According to r2SCAN, tetragonal Cu$_{2}$Au$_{4}$Al (space group I4/mmm) has a states at the Fermi level per eV per atom of its element (Cu 3d) of 0.14, a states at the Fermi level per eV per atom of its element (Au 5d) of 0.094 and a states at the Fermi level per eV per atom of its element (Al 3p) of 0.53.

At the r2SCAN+rVV10 level, orthorhombic AgBi$_{2}$CuSe$_{4}$ (space group Pmn2$_{1}$) shows a mean Bader basin volume (Ag) of 23.5 Å³, a mean Bader basin volume (Bi) of 30.4 Å³, a mean Bader basin volume (Cu) of 15.5 Å³ and a mean Bader basin volume (Se) of 32.3 Å³.

At the r2SCAN level, cubic SnV$_{4}$Se$_{8}$ (space group F$\bar{4}$3m) shows a mean Bader basin volume (Sn) of 22.2 Å³, a mean Bader basin volume (V) of 10.7 Å³ and a mean Bader basin volume (Se) of 28.5 Å³.

At the r2SCAN level, orthorhombic VMo$_{5}$ (space group Cmmm) shows a bulk modulus of 262 GPa.

At the r2SCAN+rVV10 level, rhombohedral Na$_{2}$TlAcBr$_{6}$ (space group R3) shows an electron density of states mass of 1.6 m_e, an effective density of conduction states at 300 K of 5.1e+19 per cm³, a distance to the next conduction band of 0.35 eV, a hole mass of 4.4 m_e, a hole density of states mass of 6.8 m_e and an effective density of valence states at 300 K of 4.4e+20 per cm³.

According to r2SCAN, monoclinic Rb$_{2}$SrThO$_{4}$ (space group P2/m) has an electrons per atom (filled shells, Rb 4p) of 5.9, a band centre from the valence band top (filled shells, Rb 4p) of -10.43 eV, an electrons per atom (filled shells, Th 6d) of 1.5, a band centre from the valence band top (filled shells, Th 6d) of -2.03 eV, an electrons per atom (filled shells, Th 5f) of 0.7 and a band centre from the valence band top (filled shells, Th 5f) of -1.04 eV.

At the r2SCAN+rVV10 shifted to the HSE06 gap level, C10H14N2NiO6 (space group P21) shows an onset of direct absorption at 1 per μm of 4.20 eV, a computed onset above band gap of 0.05 eV, an onset of direct absorption at 10 per μm of 4.74 eV, a direct absorption at 589 nm of 0.00 per μm and an efficiency of an ideal solar cell 0.5 μm thick by direct absorption of 0.0 %.

At the r2SCAN level, orthorhombic Pd$_{3}$CuZn$_{2}$ (space group Cmmm) shows a permittivity at 633 nm (ε1) of -7.7 and a permittivity at 633 nm (ε2) of 16.

At the r2SCAN level, Cu2BiYSr2O7 (space group Ima2) shows a sizes of spin moments (with spin-orbit coupling, Cu) of 0.50 μB.

According to r2SCAN, monoclinic RhIrAl$_{4}$ (space group C2/m) has an interband ε2 (3 eV) of 19 and an interband ε2 (5 eV) of 14.

At the r2SCAN level, orthorhombic Sc$_{4}$AsO$_{2}$ (space group Cccm) shows an electrons per atom (filled shells, O 2p) of 4.9 and a band centre from the Fermi level (filled shells, O 2p) of -6.32 eV.

At the r2SCAN shifted to the HSE06 gap level, tetragonal K$_{2}$MgH$_{4}$ (space group I4/mmm) shows an onset of direct absorption at 1 per μm of 4.93 eV, a computed onset above band gap of 0.42 eV, an onset of direct absorption at 10 per μm of 5.27 eV, a direct absorption at 589 nm of 0.00 per μm and an efficiency of an ideal solar cell 0.5 μm thick by direct absorption of 0.0 %.